Simulation summary

According to HSE, Ca<sub>3</sub>Nb<sub>2</sub>TiO<sub>9</sub> (P-3m1) has a mean density of states in a window of roughly ±0.4 eV centred on E<sub>F</sub> of 0.184 states/eV per atom. At the rev-vdW-DF2 level, Y<sub>2</sub>Sc<sub>2</sub>O (P4/mmm) shows a mean density of states in a window of roughly ±0.2 eV centred on E<sub>F</sub> of 1.094 states/eV per atom.